Computed values

formula	symmetry	case	method	remark	result
one Co atom on an otherwise adsorbate-free monoclinic HfO$_2$($\bar{1}$11) slab	-	non-reacted adsorption configuration	r2SCAN+rVV10	this method missed its lab check; rests on an intact structure that is metastable against reacting with the surface	adatom adsorption energy vs. free atom, sign chosen so that positive means bound 2.08 eV
a-Si$_3$N$_4$ slab terminated by NH$_2$ (4.3 nm⁻²) and NH (4.3 nm⁻²)	-	reaction N-H* + HfCl4 → N-HfCl3* + HCl at a full inhibitor layer of 1,2,4-triazole (bound by triazole + NH2* → C2H2N3* + NH3; 3.4 per nm²), less one molecule per cell,, A = 1.16 nm², P = 10 Pa	transition-state theory on optB88-vdW//r2SCAN+rVV10	not checked against measurements; an unconfirmed saddle; its edge-sharing tetrahedra may be unusually reactive; one patch of a glass that a learned potential made; the slab has a lower form; with estimated vibrations	log10(k/s⁻¹) from the adsorbed state at 250 °C -8.9
LaPd$_2$As$_2$	I4/mmm	r2SCAN lattice parameters and atomic positions	HSE06 + Boltzmann transport with a constant mean free path	the same calculation in r2SCAN missed its lab check	ordinary low-field Hall coefficient R$_H$ for B ∥ a at 295 K (negative for electrons) 4.33 ×10⁻¹⁰ m³/C; ordinary Hall coefficient R$_0$ in the low-field limit (T = 295 K, H ∥ c, negative for electrons) 2.90 ×10⁻¹⁰ m³/C; direction-averaged initial slope dρ_H/dB of the ordinary Hall resistivity at 295 K (negative if electron-like) 3.86 ×10⁻¹⁰ m³/C
isolated system of one neutral chlorine atom and one neutral arsenic atom	-	lowest electronic state found, head-on collision, vs. center-of-mass energy	scalar-relativistic CCSD(T)	not checked against measurements	turning-point distance for a collision energy of 1000 eV 0.517 angstrom
thermal ALD of CoAl on Al/Co-terminated CoAl(110) from Co(iPr-amd)2, then Al(CH3)3, then H2	-	doses: 10 Pa for 2 s then 100 Pa for 10 s then 100 Pa for 10 s, with 5 s purges, iPr-amd: N,N'-diisopropylacetamidinate	a mean-field microkinetic model on rev-vdW-DF2 (worse than guessing on published processes)	this model missed its lab check; the precursor already loosens a ligand as it lands; the model has no sink for the precursor's carbon, so any that stays limits growth; growth, off the film's composition; the co-reactant alone keeps depositing its own metal	net Al deposition per ALD cycle at 400 °C 6.9 atoms/nm²; net Co deposition per ALD cycle at 400 °C 0.55 atoms/nm²
adsorbate-free Mo(110)	-	band of the antisymmetric C-H stretch of CH3 bonded to C (2 modes per cell) at the reacting site after the step EtSH → SEt* + H* (EtSH dissociates at a bond to H), 1.1 nm² surface cell	r2SCAN+rVV10	such values missed their lab check in r2SCAN+rVV10; the product may have lower forms	intensity-weighted band center in the harmonic approximation 3093 1/cm; fundamental frequency in the Morse oscillator model 2964 1/cm; harmonic band position after H → D exchange 2290 1/cm
gaseous SnI⁻	-	triplet, anion of: tin monoiodide	B2GP-PLYP-D3(BJ)//ωB97X-D3(BJ)	the singlet is spin-contaminated, so the true gap is probably about twice this	electronic energy difference (singlet minus triplet) 0.24 eV
hydroxylated α-Al$_2$O$_3$(0001) with 15.3 bridging OH/nm²	-	reaction O-H* + SiCl4 → O-SiCl3* + HCl (first ligand exchange), 1.37 nm² supercell	transition-state theory on RPBE//r2SCAN+rVV10	r2SCAN+rVV10 missed its lab check on barriers	common logarithm of the barrier-crossing frequency per free site, in s⁻¹, from the gas at 1 Torr and 100 °C -18.4; common logarithm of the barrier-crossing frequency per free site, in s⁻¹, from the gas at 1 Torr and 200 °C -14.2; common logarithm of the barrier-crossing frequency per free site, in s⁻¹, from the gas at 1 Torr and 300 °C -11.5; common logarithm of the barrier-crossing frequency per free site, in s⁻¹, from the gas at 1 Torr and 400 °C -9.5